Simulation summary

compound & symmetry & case & method & electron affinity [eV] \\
\hline
(101)-oriented AlBaGeF surface & P4/nmm & 11.6 Å thick & r2SCAN & 2.09 \\